Computed values

formula; system; method; remark; result
reaction Mo((CH3)3CN)(N(CH3)2)* → Mo((CH3)3CN)* + N(CH3)2* on Si-terminated hexagonal MoSi2(10-11); -; RPBE//rev-vdW-DF2; this method puts whole depositions too far uphill; ΔrE for separately adsorbed species -0.81 eV
elementary step BH2OH* + * → BHOH* + H* on Mo(321); -; r2SCAN+rVV10//rev-vdW-DF2; not checked against measurements; ΔrE for separately adsorbed species -0.66 eV
the reaction ZnCl* + H* → Zn* + HCl* on Ir(111); -; r2SCAN+rVV10//rev-vdW-DF2; this method puts whole depositions too far uphill; ΔrE for separately adsorbed species 1.55 eV
*NH3 + *O → *NH2 + *OH over Mo/N-terminated β-phase Mo2N(001); -; rev-vdW-DF2; "not checked against measurements; the program warned about an electronic state"; ΔrE for separately adsorbed species 0.11 eV
the reaction cyclo[CH2CH2CH2CH2CH]* → cyclo[CH2CH2CH2CHCH]* + H* on Si-terminated CoSi2(111); -; rev-vdW-DF2; not checked against measurements; ΔrE for separately adsorbed species 0.43 eV
the reaction Al(acac)Cl* → AlCl* + acac* on Al-terminated RuAl(100); acac: acetylacetonate; optB88-vdW//rev-vdW-DF2; this method puts whole depositions too far uphill; ΔrE for separately adsorbed species 1.66 eV
bare TiN(100); "reaction [C6H6N]* + WCl5 → Cl* + [C6H6N]WCl4 at a full inhibitor layer of aniline (bound by aniline → C6H6N* + ½ H2; 4.5 per nm²), 1.78 nm² cell"; rev-vdW-DF2//r2SCAN+rVV10; "not checked against measurements; in the adsorbed product the ligand only bridges to the surface"; E(adsorbed products) − E(separated reactants) -1.40 eV
W(CO)6* + O* → W(CO)5* + CO2* step on the (110) surface of W; -; rev-vdW-DF2; this method puts whole depositions too far uphill; ΔrE for separately adsorbed species -4.31 eV